{"compound": "tetragonal Pb2Cs2I5Br", "space_group": "I4/mmm", "method": "SCAN", "remark": "doubtful: the cell and its end members may not have kept one structure", "energy of mixing from CsPbBr3 and CsPbI3 in the Pm-3m structure [meV/atom]": 3.379}
{"compound": "PbCsI2Br perovskite", "space_group": "P4/mmm", "method": "DFT (PBE)", "remark": "doubtful: the cell and its end members may not have kept one structure", "energy of mixing from CsPbBr3 and CsPbI3 in the Pm-3m structure [meV/atom]": 2.480}
{"compound": "tetragonal PbCsIBr2", "space_group": "P4/mmm", "method": "r2SCAN meta-GGA", "remark": "doubtful: the cell and its end members may not have kept one structure", "energy of mixing from CsPbBr3 and CsPbI3 in the Pm-3m structure [meV/atom]": 4.452}